Within r²SCAN, tetragonal HfPt$_2$Au [I4/mmm, tetragonal] is found to have a density of 19.09 g/cm^3, an average nearest-neighbor distance ⟨d$_{NN}$⟩ of 2.863 Å and a mean interatomic distance between platinum and its 12 nearest neighbouring atoms of 2.866 Å.
trigonal GaB$_7$N$_8$ [P3m1, trigonal] was studied in PBEsol, where its average lattice thermal conductivity at 300 K equals 135.1 W/mK, its 300 K lattice thermal conductivity (LTC) transverse to the c axis equals 129.4 W/mK, its lattice thermal conductivity parallel to c (300 K) equals 146.6 W/mK and its directionally averaged lattice thermal conductivity at 300 K without isotope scattering equals 157.8 W/mK.
tetragonal RuCu$_3$Al$_4$ [P4/mmm, tetragonal] was studied in r²SCAN, where its cell volume per atom equals 13.0 A^3/atom.
Within PET-MAD-S 1.6 (machine-learned potential), tetragonal Zr$_2$MoAu [P4/mmm, tetragonal] is found to have an isotropic shear modulus μ (Hill approximation) of 45.90 GPa, a Young's modulus E in the Hill approximation of 122.0 GPa, a C$_{11}$ of 185.4 GPa, a C$_{12}$ of 105.7 GPa, a C$_{13}$ of 80.16 GPa and a C$_{33}$ of 172.8 GPa.
Within PBEsol, monoclinic CaGe$_4$O$_9$ [C2, monoclinic] (+1% biaxial strain in the (010) plane) (remark: without LO-TO splitting) is found to have a highest phonon wavenumber at q = 0 (without LO–TO splitting) of 857 1/cm.
BeGa2Te3Se [P1] was studied in HSE06, where its cell volume per atom equals 27.2 A^3/atom.
tetragonal Zr$_8$Co$_2$CuNi [P422, tetragonal] was studied in PBEsol, where its E$_{form}$ equals -0.26 eV per atom.
ZrTi2GeO8 [I-4] was studied in MACE-MPA-0 (machine-learned potential) (remark: without LO-TO splitting), where its highest phonon wavenumber at q = 0 (without LO–TO splitting) equals 714 1/cm.